Formula  Space group  Case  Theory  Remark  Principal value of A(⁵⁵Mn) with the smallest absolute value [MHz]  ⁵⁵Mn principal HFCC Aii (intermediate in magnitude) [MHz]  Largest-magnitude principal value of the ⁵⁵Mn hyperfine tensor [MHz]  Core-polarisation part of the ⁵⁵Mn Fermi contact term [MHz]
beta-Ga2O3  C2/m  Mn_Ga center, charge -1, spin 5/2, on the Ga site with 6 O at a mean 2.00 Å, about Cs symmetry, nucleus: Mn with 6 O at 2.06 to 2.25 Å, part of the defect and with the most spin  HSE  transition-metal guests' couplings missed their lab check; the orbital term is left out, and may be large  -156  -157  -160  -237